Crystal  Symmetry  Method  Result
C₁₈H₁₅ClN₂  P1̄  r²SCAN+rVV10  number of electrons in occupied 2p states per C atom 2.8; centre of gravity of the occupied C 2p states with respect to the top of the valence band -4.83 eV; number of electrons in occupied 1s states per H atom 0.7; centre of gravity of the occupied H 1s states with respect to the top of the valence band -5.47 eV; number of electrons in occupied 2p states per N atom 3.5; centre of gravity of the occupied N 2p states with respect to the top of the valence band -3.55 eV
Rb₂K₂ZnBi₂  R3̄m  r²SCAN+rVV10  number of electrons in occupied 4p states per Rb atom 6.0; centre of gravity of the occupied Rb 4p states with respect to the top of the valence band -12.04 eV; number of electrons in occupied 3p states per K atom 6.0; centre of gravity of the occupied K 3p states with respect to the top of the valence band -14.67 eV; number of electrons in occupied 3d states per Zn atom 10; centre of gravity of the occupied Zn 3d states with respect to the top of the valence band -6.88 eV
Hg₄As₂O₇  Pnma  r²SCAN  number of electrons in occupied 5d states per Hg atom 9.9; centre of gravity of the occupied Hg 5d states with respect to the top of the valence band -5.45 eV; number of electrons in occupied 4s states per As atom 0.5; centre of gravity of the occupied As 4s states with respect to the top of the valence band -9.32 eV; number of electrons in occupied 4p states per As atom 1.2; centre of gravity of the occupied As 4p states with respect to the top of the valence band -5.38 eV
ScPd₄Cu  Cmmm  r²SCAN  number of electrons in occupied 3d states per Sc atom 1.7; band center ε_3d − EF of occupied Sc states -2.95 eV; number of electrons in occupied 4d states per Pd atom 9.4; band center ε_4d − EF of occupied Pd states -2.83 eV; number of electrons in occupied 3d states per Cu atom 9.7; band center ε_3d − EF of occupied Cu states -2.68 eV
Bi3O4Br  Pnna  r²SCAN  number of electrons in occupied 6s states per Bi atom 1.7; centre of gravity of the occupied Bi 6s states with respect to the top of the valence band -8.11 eV; number of electrons in occupied 6p states per Bi atom 1.4; centre of gravity of the occupied Bi 6p states with respect to the top of the valence band -3.29 eV; number of electrons in occupied 2p states per O atom 5.0; centre of gravity of the occupied O 2p states with respect to the top of the valence band -2.37 eV
Ba₂TiOF₆  Cc  r²SCAN  number of electrons in occupied 2p states per F atom 5.7; centre of gravity of the occupied F 2p states with respect to the top of the valence band -2.12 eV
KCaHoBr6  P-31c  r²SCAN+rVV10  number of electrons in occupied 3p states per K atom 6.0; centre of gravity of the occupied K 3p states with respect to the top of the valence band -11.58 eV; number of electrons in occupied 5d states per Ho atom 1.7; number of electrons in occupied 4p states per Br atom 5.6; centre of gravity of the occupied Br 4p states with respect to the top of the valence band -1.04 eV
Ca₂Ti₆O₁₁N₂  Cm  r²SCAN  number of electrons in occupied 3d states per Ti atom 2.0; centre of gravity of the occupied Ti 3d states with respect to the top of the valence band -3.32 eV; number of electrons in occupied 2p states per O atom 4.9; centre of gravity of the occupied O 2p states with respect to the top of the valence band -2.94 eV; number of electrons in occupied 2p states per N atom 4.2; centre of gravity of the occupied N 2p states with respect to the top of the valence band -1.38 eV
Zr₄AuGeC₂  P6̄m2  r²SCAN  number of electrons in occupied 4d states per Zr atom 2.9; number of electrons in occupied 5d states per Au atom 9.6; band center ε_5d − EF of occupied Au states -4.81 eV; number of electrons in occupied 4s states per Ge atom 1.5; band center ε_4s − EF of occupied Ge states -8.54 eV; number of electrons in occupied 4p states per Ge atom 2.8
Ba₇SiO₄(BO₃)₃Br  P6₃mc  r²SCAN  number of electrons in occupied 5p states per Ba atom 5.9; centre of gravity of the occupied Ba 5p states with respect to the top of the valence band -10.99 eV; number of electrons in occupied 3p states per Si atom 0.9; centre of gravity of the occupied Si 3p states with respect to the top of the valence band -3.90 eV; number of electrons in occupied 2p states per B atom 1.1; centre of gravity of the occupied B 2p states with respect to the top of the valence band -3.74 eV
NbNi₉In₂  P4/mmm  r²SCAN  number of electrons in occupied 5p states per In atom 2.5; band center ε_5p − EF of occupied In states -4.02 eV
Y₂Cu₂Al  P4/mbm  r²SCAN  number of electrons in occupied 4d states per Y atom 2.2; band center ε_4d − EF of occupied Y states -2.11 eV; number of electrons in occupied 3d states per Cu atom 9.7; band center ε_3d − EF of occupied Cu states -3.42 eV; number of electrons in occupied 3p states per Al atom 2.5; band center ε_3p − EF of occupied Al states -1.99 eV
LaAlO₃  C2/c  r²SCAN  number of electrons in occupied 2p states per O atom 5.0; centre of gravity of the occupied O 2p states with respect to the top of the valence band -1.64 eV
BrF₃  Cmc2₁  r²SCAN+rVV10  number of electrons in occupied 4p states per Br atom 3.3; centre of gravity of the occupied Br 4p states with respect to the top of the valence band -4.36 eV; number of electrons in occupied 2p states per F atom 5.4; centre of gravity of the occupied F 2p states with respect to the top of the valence band -3.91 eV
AgPdF₄  C2/c  r²SCAN  number of electrons in occupied 4d states per Ag atom 9.8; centre of gravity of the occupied Ag 4d states with respect to the top of the valence band -1.05 eV; number of electrons in occupied 4d states per Pd atom 8.0; centre of gravity of the occupied Pd 4d states with respect to the top of the valence band -3.05 eV; number of electrons in occupied 2p states per F atom 5.6; centre of gravity of the occupied F 2p states with respect to the top of the valence band -4.28 eV
In₂GaAlTe₄  C2  r²SCAN+rVV10  number of electrons in occupied 3p states per Al atom 1.8; number of electrons in occupied 5s states per Te atom 1.7; centre of gravity of the occupied Te 5s states with respect to the top of the valence band -11.52 eV; number of electrons in occupied 5p states per Te atom 4.3; centre of gravity of the occupied Te 5p states with respect to the top of the valence band -3.02 eV
Sn3TeSeS  P21/m  r²SCAN+rVV10  number of electrons in occupied 5s states per Sn atom 1.8; centre of gravity of the occupied Sn 5s states with respect to the top of the valence band -6.10 eV; number of electrons in occupied 5p states per Sn atom 1.9; number of electrons in occupied 5s states per Te atom 1.8; centre of gravity of the occupied Te 5s states with respect to the top of the valence band -11.03 eV; number of electrons in occupied 5p states per Te atom 4.4
Sr₅Mo₂P₇  P1̄  r²SCAN+rVV10  number of electrons in occupied 4d states per Mo atom 5.2; centre of gravity of the occupied Mo 4d states with respect to the top of the valence band -2.80 eV; number of electrons in occupied 3p states per P atom 4.2; centre of gravity of the occupied P 3p states with respect to the top of the valence band -2.01 eV
AgUI₆  P3̄1m  r²SCAN+rVV10  number of electrons in occupied 4d states per Ag atom 9.9; centre of gravity of the occupied Ag 4d states with respect to the top of the valence band -3.10 eV; number of electrons in occupied 6d states per U atom 2.7; number of electrons in occupied 5f states per U atom 2.9; centre of gravity of the occupied U 5f states with respect to the top of the valence band -0.97 eV; number of electrons in occupied 5p states per I atom 5.1
La₂Pd₄Al₃  Cmce  r²SCAN  number of electrons in occupied 5d states per La atom 2.2; band center ε_5d − EF of occupied La states -2.62 eV; number of electrons in occupied 4f states per La atom 0.2; band center ε_4f − EF of occupied La states -2.21 eV; number of electrons in occupied 4d states per Pd atom 9.3; band center ε_4d − EF of occupied Pd states -3.61 eV
LiTl₂SbS₄  I4̄  r²SCAN+rVV10  number of electrons in occupied 3p states per S atom 4.7; centre of gravity of the occupied S 3p states with respect to the top of the valence band -2.12 eV
ScPt₂Sn  Pmmn  r²SCAN  number of electrons in occupied 3d states per Sc atom 1.9; band center ε_3d − EF of occupied Sc states -2.98 eV; number of electrons in occupied 5d states per Pt atom 9.0; band center ε_5d − EF of occupied Pt states -3.71 eV; number of electrons in occupied 5s states per Sn atom 1.4; band center ε_5s − EF of occupied Sn states -8.44 eV
ZrCu₂P₂  Cmcm  r²SCAN  number of electrons in occupied 4d states per Zr atom 3.2; band center ε_4d − EF of occupied Zr states -3.65 eV; number of electrons in occupied 3d states per Cu atom 9.7; band center ε_3d − EF of occupied Cu states -3.39 eV; number of electrons in occupied 3p states per P atom 3.7; band center ε_3p − EF of occupied P states -4.60 eV
Cs₂KCl₃  P3̄m1  r²SCAN+rVV10  number of electrons in occupied 5p states per Cs atom 6.0; centre of gravity of the occupied Cs 5p states with respect to the top of the valence band -5.86 eV; number of electrons in occupied 3p states per K atom 6.0; centre of gravity of the occupied K 3p states with respect to the top of the valence band -10.88 eV; number of electrons in occupied 3p states per Cl atom 5.8; centre of gravity of the occupied Cl 3p states with respect to the top of the valence band -0.33 eV
TiMnCu₄Al₂  P4/mmm  r²SCAN  number of electrons in occupied 3p states per Al atom 3.0; band center ε_3p − EF of occupied Al states -3.57 eV
Rb₂KInCl₆  P2₁/c  r²SCAN+rVV10  number of electrons in occupied 5p states per In atom 1.4; number of electrons in occupied 3p states per Cl atom 5.6; centre of gravity of the occupied Cl 3p states with respect to the top of the valence band -0.80 eV
Nb4C2SbS  P-6m2  r²SCAN  number of electrons in occupied 5p states per Sb atom 3.4; band center ε_5p − EF of occupied Sb states -3.90 eV; number of electrons in occupied 3p states per S atom 4.5; band center ε_3p − EF of occupied S states -5.83 eV
Ag₂CoSn₃Se₈  R3̄m  r²SCAN  number of electrons in occupied 5p states per Sn atom 2.0; number of electrons in occupied 4p states per Se atom 4.5; band center ε_4p − EF of occupied Se states -3.29 eV
Gd₃ZnO  Pm3̄m  r²SCAN  number of electrons in occupied 5d states per Gd atom 2.2; band center ε_5d − EF of occupied Gd states -1.70 eV; number of electrons in occupied 4f states per Gd atom 7.0; band center ε_4f − EF of occupied Gd states -5.56 eV; number of electrons in occupied 3d states per Zn atom 9.9; band center ε_3d − EF of occupied Zn states -6.63 eV
Ac2MgZrO6  P21/c  r²SCAN  number of electrons in occupied 6d states per Ac atom 1.1; centre of gravity of the occupied Ac 6d states with respect to the top of the valence band -2.08 eV; number of electrons in occupied 5f states per Ac atom 0.4; centre of gravity of the occupied Ac 5f states with respect to the top of the valence band -1.55 eV; number of electrons in occupied 4d states per Zr atom 1.8; centre of gravity of the occupied Zr 4d states with respect to the top of the valence band -2.53 eV
Rh₄Zn₃Ga  P4/mmm  r²SCAN  number of electrons in occupied 4p states per Ga atom 2.4; band center ε_4p − EF of occupied Ga states -3.88 eV
Zr₃BBi  Cmcm  r²SCAN  number of electrons in occupied 6p states per Bi atom 3.6; band center ε_6p − EF of occupied Bi states -3.32 eV